Computed values

DD-RSH-CAM gives the point defect Li(i) in MgZnSe2 (#115) (chemically ordered alloy) a r_min(Li–Se), charge state q = +1 of 2.45 Å.